O vacancy near the interface of nitrided SiO2 on 4H-SiC(11-20), interface 1, depth 4.6 Å into a-SiO<sub>2</sub>, 2 silicon neighbors by r2SCAN (remark: one site in one model; shallow levels aren't counted) -> q (stable for all E<sub>F</sub> in the 4H-SiC gap) 0.00 e